Calculated properties

1. hexagonal gallium monotelluride (P63/mmc), mobile electrons: PBEsol on HSE06 bands with spin–orbit coupling drift mobility at 300 K (a) 290 cm²/(V s), drift mobility at 300 K (c) 300 cm²/(V s)
2. BaZnCO3F2 (P63/m), mobile electrons: PBEsol on HSE06 bands drift mobility at 300 K 23 cm²/(V s), weighted mobility at 300 K 8.8 cm²/(V s), diffusion coefficient at 300 K 0.59 cm²/s, momentum relaxation time at 300 K 7.0 fs, acoustic branches share of resistance to nearest 5 percent 0.00, conductivity mass at 300 K 0.53 m_e